| formula | space group | case | theory | surface energy [J/m2] |
|---|---|---|---|---|
| monoclinic Ti2Se3 | P21/m | (010) face, slab thickness = 5.3 Å | r2SCAN+D3(BJ) | 0.95 |